Computed values

Carbon at the phosphorus position (next to 2 Ga and 2 In) in In4GaAlP6 (Pm) (site fraction 1/12) was studied in PW91 (remark: doubtful: it includes the strain energy of another functional's geometry), where its substitution energy equals 3.33 eV.
Sn substituting for As (site 1 of 2) in Ga2AsSb (Pmm2) (1 in 6) was studied in GGA-PBEsol (remark: doubtful: it includes the strain energy of another functional's geometry), where its substitution energy equals 1.00 eV.
An antimony-on-tungsten substitution (SbW) in hexagonal TaWTe$_{4}$ (P$\bar{6}$m2, hexagonal) (substituted fraction x = 1/4) was studied in GGA-PBE (remark: doubtful: it includes the strain energy of another functional's geometry), where its substitution energy equals 2.14 eV.
P substituting for O (next to 1 Pd) in Ba2PdO3 (Immm) (1 in 15) was studied in LDA (remark: doubtful: it includes the strain energy of another functional's geometry), where its substitution energy equals 5.46 eV.
Within GGA-PBEsol, As substituting for Se in Mg2SSe (P-4m2) (1 in 8) is found to have a substitution energy of 3.06 eV.
Within PET-OMat-S+D3(BJ) (machine-learned potential), a selenium-on-chlorine substitution (SeCl) in rhombohedral Ti$_{2}$N$_{2}$ClBr (R3m, rhombohedral) (substituted fraction x = 1/4) is found to have a substitution energy of 2.11 eV.
Zn substituting for Ga (site 1 of 4) in Ga4AlAs5 (R3m) (1 in 12) was studied in PET-OMat-S (machine-learned potential), where its substitution energy equals 0.49 eV.
A chromium-on-tungsten substitution (CrW) in trigonal WTaS$_{3}$Te (P3m1, trigonal) (substituted fraction x = 1/4) was studied in PET-OMat-S (machine-learned potential) (remark: doubtful: it includes the strain energy of another functional's geometry), where its substitution energy equals 0.27 eV.